## Hf4ZnSi (I422, No. 97), +2% uniaxial strain along [110]
PBE results
mean density of states in a window of roughly ±0.2 eV centred on EF: 1.024 states/eV per atom
strain energy: 3.470 meV atom⁻¹
σ_uniaxial (tensile > 0): 2.928 GPa

## PtSn4 (Ccce, No. 68), +2% biaxial strain in the (001) plane
PBEsol results
mean density of states in a window of roughly ±0.2 eV centred on EF: 0.365 states/eV per atom
strain energy: 6.915 meV atom⁻¹
average in-plane normal stress (+ tensile, − compressive): 2.318 GPa

## PdFe2 (P63/mmc, No. 194)
WC results
mean density of states in a window of roughly ±0.2 eV centred on EF: 1.157 states/eV per atom
near-EF spin polarization: -74.37 %
maximum atom-resolved spin moment: 2.874 μ_B

## Ga2NP (P-6m2, No. 187)
rVV10 results
remark: doubtful
mean density of states in a window of roughly ±0.2 eV centred on EF: 0.121 states/eV per atom

## TiPBr, isolated sheet, -1.5% uniaxial strain in its plane, at right angles to a shortest lattice vector
optB88-vdW results
mean density of states in a window of roughly ±0.2 eV centred on EF: 0.176 states/eV per atom

## PbSi2C2Sn (P3m1, No. 156)
r²SCAN results
mean density of states in a window of roughly ±0.2 eV centred on EF: 0.293 states/eV per atom

## SnBi2S6 (R3, No. 146), +2% biaxial strain in the (0001) plane
PBE+D3(BJ) results
mean density of states in a window of roughly ±0.2 eV centred on EF: 0.474 states/eV per atom
strain energy: 3.528 meV atom⁻¹
average in-plane normal stress (+ tensile, − compressive): 1.099 GPa

## AgAl3 (P4/mmm, No. 123)
PBEsol results
mean density of states in a window of roughly ±0.2 eV centred on EF: 0.345 states/eV per atom

## Pb2ZrVS6 (P-3m1, No. 164)
PBE results
mean density of states in a window of roughly ±0.2 eV centred on EF: 0.315 states/eV per atom
near-EF spin polarization: 46.21 %
maximum atom-resolved spin moment: 0.631 μ_B

## orthorhombic Ti3Sn
PBEsol results
mean density of states in a window of roughly ±0.2 eV centred on EF: 0.928 states/eV per atom

## Ru2TaSn (Fm-3m, No. 225), on the lattice of Ru2FeSn
PBEsol results
mean density of states in a window of roughly ±0.2 eV centred on EF: 0.994 states/eV per atom
mean magnitude of the group velocity on the Fermi surface: 2.514 10⁵ m/s
C11: 298.8 GPa
C12: 373.8 GPa
C44: 122.7 GPa

## TlCuAl2O4 (P-6m2, No. 187)
PBE results
mean density of states in a window of roughly ±0.2 eV centred on EF: 0.162 states/eV per atom
near-EF spin polarization: -43.31 %
maximum atom-resolved spin moment: 0.144 μ_B

## LiLa2ZnGa2 (P-6m2, No. 187)
PBE results
mean density of states in a window of roughly ±0.2 eV centred on EF: 1.228 states/eV per atom

## W3Ge2Si4 (C2/m, No. 12), +4.5% shear strain between [001] and [010]
r²SCAN results
mean density of states in a window of roughly ±0.2 eV centred on EF: 0.111 states/eV per atom

## fcc elemental ruthenium
LDA results
mean density of states in a window of roughly ±0.2 eV centred on EF: 1.045 states/eV per atom
mean magnitude of the group velocity on the Fermi surface: 6.985 10⁵ m/s

## BaCdAlSi2 (P3m1)
LDA results
mean density of states in a window of roughly ±0.2 eV centred on EF: 0.470 states/eV per atom

## MnFePd3Ni3 (Amm2), +3% biaxial strain in the (001) plane, other dimensions held
PBEsol results
mean density of states in a window of roughly ±0.2 eV centred on EF: 0.722 states/eV per atom
near-EF spin polarization: -49.84 %
maximum atom-resolved spin moment: 3.639 μ_B
strain energy: 26.59 meV atom⁻¹
average in-plane normal stress (+ tensile, − compressive): 11.14 GPa

## L11 PtCo (R-3m, No. 166)
PBE results
mean density of states in a window of roughly ±0.2 eV centred on EF: 1.101 states/eV per atom
mean magnitude of the group velocity on the Fermi surface: 3.781 10⁵ m/s
near-EF spin polarization: -66.65 %
maximum atom-resolved spin moment: 1.905 μ_B
lab value: PtCo (CuAuI type, P4/mmm): ordered moment = 1.6 μB (for Co, atomically ordered)

## HfTiSi4 (Amm2), +3% biaxial strain in the (001) plane, other dimensions held
PW91 results
mean density of states in a window of roughly ±0.2 eV centred on EF: 0.289 states/eV per atom
strain energy: 28.48 meV atom⁻¹
average in-plane normal stress (+ tensile, − compressive): 8.965 GPa

## Hg3Cd (P63/mmc, No. 194), on the lattice of Ag3Cd
PBE+SOC results
remark: doubtful
mean density of states in a window of roughly ±0.2 eV centred on EF: 0.282 states/eV per atom

## TiGe (P63/mmc, No. 194)
revTPSS results
mean density of states in a window of roughly ±0.2 eV centred on EF: 0.304 states/eV per atom
mean magnitude of the group velocity on the Fermi surface: 3.239 10⁵ m/s

## Ba2PdO3 (Immm, No. 71), +1.5% biaxial strain in the (001) plane
LDA results
mean density of states in a window of roughly ±0.2 eV centred on EF: 0.166 states/eV per atom
strain energy: 5.303 meV atom⁻¹
average in-plane normal stress (+ tensile, − compressive): 3.250 GPa

## L12 AuCu3 (Pm-3m, No. 221)
PBE results
mean density of states in a window of roughly ±0.2 eV centred on EF: 0.286 states/eV per atom
mean magnitude of the group velocity on the Fermi surface: 8.292 10⁵ m/s

## ZrTiTe4, isolated sheet, +1.5% biaxial strain in its plane
PBEsol results
remark: doubtful
mean density of states in a window of roughly ±0.2 eV centred on EF: 0.313 states/eV per atom

## HfTiSe4 (C2/m, No. 12), -1.5% biaxial strain in the (001) plane
PBE+D3(BJ) results
mean density of states in a window of roughly ±0.2 eV centred on EF: 0.214 states/eV per atom
strain energy: 2.712 meV atom⁻¹
average in-plane normal stress (+ tensile, − compressive): -1.241 GPa

## carborundum (Pmm2, No. 25)
PBE results
mean density of states in a window of roughly ±0.2 eV centred on EF: 0.152 states/eV per atom

## Ta3Sb2 (R-3m, No. 166)
r²SCAN results
mean density of states in a window of roughly ±0.2 eV centred on EF: 0.539 states/eV per atom

## AuLi (P63/mmc, No. 194), on the lattice of AuSn
PBE results
mean density of states in a window of roughly ±0.2 eV centred on EF: 0.292 states/eV per atom
mean magnitude of the group velocity on the Fermi surface: 8.056 10⁵ m/s

## Au3Cu4 (Imm2, No. 44), -1% biaxial strain in the (001) plane
PBEsol results
mean density of states in a window of roughly ±0.2 eV centred on EF: 0.276 states/eV per atom
strain energy: 1.717 meV atom⁻¹

## Cd2InSbO2 (I4/mmm, No. 139), at 5 GPa
PBEsol results
mean density of states in a window of roughly ±0.2 eV centred on EF: 0.114 states/eV per atom

## KLaFeTaO6 (P4mm)
PBEsol results
remark: not the ground state
mean density of states in a window of roughly ±0.2 eV centred on EF: 0.337 states/eV per atom
near-EF spin polarization: -52.14 %
maximum atom-resolved spin moment: 2.798 μ_B

## Ba2ZrTe4 (I4/mmm, No. 139), -2.4% biaxial strain in the (001) plane, other dimensions held
PBEsol results
remark: doubtful
mean density of states in a window of roughly ±0.2 eV centred on EF: 0.094 states/eV per atom